First-principles data

Q: What does RPBE on r²SCAN geometries give for dissolved Ga in TaC (Fm-3m) (rich limits set by the pure elements or spontaneous vacancies, ignoring other compounds) (remark: the same calculation in r2SCAN missed its lab check)?
A: The Ta-rich equilibrium activation enthalpy of diffusion via V_C, with its most stable site as the zero of energy is 4.38 eV and the C-rich equilibrium activation enthalpy of diffusion via V_C, with its most stable site as the zero of energy is 5.63 eV.

Task: estimate the RPBE on r²SCAN geometries result for Ir dissolved in MoC (P-6m2, #187) (Δμi ≤ 0 and vacancy E_f ≥ 0 as the only bounds on the rich limits, no limits from other compounds) (remark: the same calculation in r2SCAN missed its lab check; may not be converged with the cell's size; this route is in doubt).
Answer: Mo-rich equilibrium activation enthalpy of diffusion via V_C, with its most stable site as the zero of energy 8.01 eV and C-rich equilibrium activation enthalpy of diffusion via V_C, with its most stable site as the zero of energy 9.11 eV